Simulation summary

monoclinic TiMn₄Ga (space group C2/m)
functional: r2SCAN
average atomic basin volume of titanium from Bader analysis: 11.3 Å3
average atomic basin volume of manganese from Bader analysis: 14.7 Å3
average atomic basin volume of gallium from Bader analysis: 17.4 Å3

orthorhombic MnF₃ (space group Pbam)
functional: r²SCAN+U
magnetic moment: 1.00 Bohr magnetons per atom

cubic ordered Hf₀.₁₂₅Ti₀.₈₇₅N (space group Fm3̄m)
functional: r2SCAN
E_form: -1.92 eV per atom

monoclinic LiUCl₆ (space group C2)
functional: r²SCAN+rVV10
electric field gradient V_zz at Li: -0.038 ×10²¹ V/m²
quadrupole asymmetry parameter for lithium: 0.16
size of the Li NMR quadrupolar coupling C_Q: 0.037 MHz
highest zero-field quadrupole resonance frequency of the Li nuclei: 0.018 MHz

NaCa3MgFeSi4O14 (space group P1)
functional: r²SCAN+U
average iron spin moment with its induced spin polarisation included: 5 μB

ScPdAl4 (space group Cmcm)
functional: r2SCAN
lightness in the CIE L*a*b* color space: 82
CIE 1976 a* coordinate: -1
CIELAB b*: 0.00
CIELAB chroma C*: 1

La2Ni4ZnGe3 (space group P-4m2)
functional: r2SCAN
imaginary dielectric function ε_2 (interband only) at 3 eV: 10
imaginary dielectric function ε_2 (interband only) at 5 eV: 7.8

BaEu2Mn2O7 (space group Cmcm)
functional: r²SCAN+U
saturation magnetisation μ_0M_s: 1.53 T
DOS spin polarization at E_F: 100 %

monoclinic SrSbF (space group P2₁/m)
functional: r²SCAN+rVV10
worst-axis resistivity scaling figure of merit ρ_0 × λ: 701 ×10⁻¹⁶ Ω m²

Sr5Cu3 (space group I4/mcm)
functional: r2SCAN
shortest Cu–Cu distance: 2.42 angstrom
nearest-neighbour bond length d(Sr–Cu): 3.26 angstrom

cubic Ca₃Rh₄Sn₁₃ (space group Pm3̄n)
functional: r2SCAN
E_form: -0.49 eV per atom

orthorhombic RbNi₄(PO₄)₃ (space group Pnnm)
functional: r²SCAN+U
nearest-neighbour bond length d(P–O): 1.50 angstrom
nearest-neighbour bond length d(Ni–O): 1.96 angstrom
nearest-neighbour bond length d(Rb–O): 2.79 angstrom